formula	space group	system	theory	net spin magnetisation per cell [μ_B]	largest atomic spin magnetic moment [μ_B]
TiCr2O4	C2/c	neutral O vacancy, 28-atom cell	DFT-r2SCAN	0.000	3.139
rhombohedral AlBiO3	R3c	Ti substitutional on Bi, 1 in 8	DFT-PBEsol	1	0.719